Formula  System  Functional  Calculated band gap [eV]
TiSn3S8  sheet, on the lattice of ZrSn3S8  r2SCAN meta-GGA  0.90